Computed values

* Hf4RhAu (space group P4/mmm): PBEsol+DMFT largest lasting moment of a d shell in the paramagnet 0.073 μB, largest instantaneous moment of a d shell 1.221 μB, mass enhancement of the quasiparticles 1.034